Calculated properties

Compound  Space group  Case  Method  Remark  Result
Sr5Bi3F  I4/mcm  -  HSE06+SOC  -  intrinsic carrier concentration at 300 K 5e+17 cm⁻³; intrinsic carrier concentration at 600 K 2.7e+18 cm⁻³; intrinsic carrier concentration at 900 K 8.3e+18 cm⁻³
monoclinic GeAs  C2/m  hole-type charge carriers  r²SCAN+SOC  The undoped crystal's own electrons and holes change the coefficient by 10 μV/K or more up to 10¹⁹ per cm³ at 900 K, and the second set's often at heavier doping and lower temperature too. Those values hang on the gap, and on giving electrons and holes the same relaxation time. r2SCAN usually makes a gap too narrow. HSE06 gives these bands a gap of 0.93 eV  thermoelectric power at 600 K and a carrier density of 1e+18 cm⁻³ 547 μV/K; thermoelectric power at 600 K and a carrier density of 1e+19 cm⁻³ 357 μV/K; thermoelectric power at 600 K and a carrier density of 1e+20 cm⁻³ 167 μV/K; thermoelectric power at 600 K and a carrier density of 1e+21 cm⁻³ 43 μV/K